| Crystal | System | Theory | Remark | Domain wall width 2ξ from a tanh fit [Å] |
|---|---|---|---|---|
| tetragonal BaTiO3 with a 180° domain wall parallel to (100) | at -2.5% biaxial strain across the polar axis | DFT (PBEsol) | the same calculation in r2SCAN+rVV10 missed its lab check | 2.2 |